Calculated properties

Rb6HgSe4 (P63mc) by HSE06 => theoretical band gap 2.19 eV
LuScAl2 (Fm-3m) by PBEsol => logarithmic mean energy of the phonons that couple 14.9 meV, product of λ and the phonons' mean square energy 99 meV²
RbLiWO4 (I-4) by HSE06 => theoretical least direct gap 6.51 eV
Cs2(NO3)Cl (Cm), gap: G0W0 by the Bethe-Salpeter equation (on r2SCAN's bands) => binding energy of the lowest singlet exciton by the Bethe-Salpeter equation 4.177 eV, height of the first bright exciton above the lowest singlet 3356 meV, separation of the lowest singlet from the first that isn't dark 2979 meV, total oscillator strength of the first bright exciton 0.22 per nm³, best-polarised oscillator strength of the first bright exciton 0.7 per nm³, height of the lowest singlet exciton above the lowest triplet 415.1 meV